{"formula": "a-HfO₂ with an OH site density of 6.7 sites/nm²", "case": "reaction O-[C4H12NSi]* + HfCp(OMe)3 → O-Hf(C5H5)(OMe)2* + [C4H12NSi]OMe (HfCp(OMe)3 = (cyclopentadienyl)trimethoxohafnium) at a full inhibitor layer of bis(dimethylamino)dimethylsilane (bound by SiMe2(NMe2)2 + H* → SiC4H12N* + C2H7N; 1.7 per nm²), 1.19 nm² cell, gas at 10 Pa", "xc": "transition-state theory on rev-vdW-DF2//r²SCAN+rVV10", "remark": "not checked against measurements; no saddle was found; one patch of a glass that a learned potential made; the products lie above the transition state; with estimated vibrations", "log10 of the net rate per site in s⁻¹, ignoring competing reactions (150 °C)": -10.1, "log10 of the net rate per site in s⁻¹, ignoring competing reactions (250 °C)": -9.6, "log10 of the net rate per site in s⁻¹, ignoring competing reactions (350 °C)": -9.3}
{"formula": "tetragonal (P42/nmc) HfO2 with Al on 12.5% of the cation sites and compensating vacancies on 3.12% of the O sites, with the dopants clustered on neighbouring sites", "case": "stress-free, Hf28Al4O62 cell", "xc": "LDA", "remark": "the same calculation in r2SCAN+rVV10 missed its lab check; the tetragonal cell is distorted, and is tetragonal only on average", "energy relative to the polar Pca21 phase [meV per formula unit]": -3.2}